First-principles data

ruthenium monosilicide [R-3m, No. 166] by LAK → mean density of states in a window of roughly ±0.4 eV centred on E_F 0.124 states/eV per atom
chalcopyrite BeSiAs2 [I-42d], neutral Si vacancy, 32-atom cell by r2SCAN (remark: doubtful: the cell, or its vacuum, may be too small for this result) → average outward displacement of the defect's nearest neighbors 0.543 Å, max. displacement of host atoms 0.563 Å
(11-20)-oriented Ta2BP surface [R-3m, No. 166], thickness t = 8.3 Å by r2SCAN → mean density of states in a window of roughly ±0.2 eV centred on E_F 0.499 states/eV per atom
(11-20)-oriented Cu2InSb surface [P-6m2, No. 187], thickness t = 12.6 Å by PBE → vacuum work function 4.33 eV